Hf2CoIn intermetallic (P4/mmm, no. 123), nonmagnetic calculation by HSE06 (remark: doubtful: it includes the strain energy of another functional's geometry) → energy relative to the ferromagnetic start 854.3 meV per Co atom
LuTeSe2O (P4/nmm, no. 129) by mBEEF → density of states within about 0.2 eV of the Fermi level 0.138 states/eV per atom
ScZrBi intermetallic (I4/mmm, no. 139) by AM05 → density of states within about 0.2 eV of the Fermi level 1.079 states/eV per atom
Cu7Cd intermetallic (Fm-3m, no. 225), under 10 GPa by HSE06 → density of states within about 0.2 eV of the Fermi level 0.221 states/eV per atom
HfZrAl intermetallic (P63/mmc, no. 194) by r2SCAN → lattice constant a 4.857 Å, lattice constant c 5.918 Å, density 8.151 g/cm³, mean distance to the nearest neighbour 2.856 Å
niobium gallium carbide Nb5Ga3C (P63/mcm, no. 193) by SevenNet-0 (machine-learned potential) → volume 15.8 Å³/atom
CsCl-type IrAl by SCAN → volume 13.1 Å³/atom
CdSnSi2O7 (C2, no. 5) by M08-SO → calculated band gap 7.75 eV